formula & space group & case & method & remark & result & experimental value \\
\hline
GaAl5P5Sb & P3m1 & - & PBEsol & - & bulk modulus 77 GPa & - \\
Ti2NP & R3m & on the lattice of Ti2NAs & r2SCAN+SOC & - & theoretical band gap 0.00 eV & - \\
Cu2ZnSiS2Te2 & Fmm2 & - & HSE06 & - & lattice constant a 7.859 Å; lattice constant b 8.108 Å; lattice constant c 11.25 Å; density 5.002 g/cm³; mean distance to the nearest neighbour 2.335 Å; mean distance from S to its 4 nearest neighbours 2.333 Å & - \\
Al$_5$Bi$_2$As$_2$Sb & R3m & - & r²SCAN & - & mean electron effective mass 0.08 electron masses & - \\
L12 TiAl$_3$ & Pm$\bar{3}$m & - & vdW-DF3-opt1 & - & volume 15.6 Å³ per atom & - \\
Sr$_2$Lu$_2$Cu$_2$Se$_3$S$_3$ & Cm & - & HSE03 & - & mean electron effective mass 0.52 electron masses & - \\
GaAl$_5$Sb$_6$ & C222 & - & r²SCAN & without LO-TO splitting & highest zone-center phonon frequency 340 cm⁻¹ & - \\
InGa3BBi5 & R3m & on the lattice of InGa3BSb5 & r2SCAN+SOC & - & density of states within about 0.2 eV of the Fermi level 0.098 states/eV per atom & - \\
GeS$_2$ & I$\bar{4}$2d & (001) in-plane biaxial strain of -1.5% & r²SCAN & without LO-TO splitting & highest zone-center phonon frequency 403 cm⁻¹ & - \\
Mg$_2$Zn$_3$CdO$_6$ & P1 & - & MACE-MPA-0+D3(BJ) (machine-learned potential) & - & bulk modulus 121 GPa & - \\
CaCuAs & P6$_3$/mmc & - & r²SCAN & - & elastic constant C44 38.82 GPa; Poisson's ratio (Hill average) 0.218; longitudinal speed of sound in a polycrystal 5.228 km/s; transverse speed of sound in a polycrystal 3.139 km/s; elastic Debye temperature 381.4 K & - \\
TiV2 & Cmmm & - & HSE06 & - & bulk modulus 166 GPa & - \\
Ti$_4$NbCo$_5$ & P4/mmm & - & PBEsol+DMFT & - & largest lasting moment of a d shell in the paramagnet 0.633 μB; largest instantaneous moment of a d shell 1.764 μB; mass enhancement of the quasiparticles 1.774 & - \\
Re$_3$Si$_4$ & I4/mmm & - & PBEsol & - & theoretical band gap 0.00 eV & - \\
Ba & Im$\bar{3}$m & (001) in-plane biaxial strain of -1.5% & HSEsol & - & theoretical band gap 0.00 eV & unstrained Ba (bcc, Im-3m): band gap 0 eV (a metal, no gap) \\
BaCu$_2$O$_2$ & I4$_1$/amd & +3% shear deformation between [100] and [001] & r²SCAN & - & theoretical smallest direct gap 1.566 eV & - \\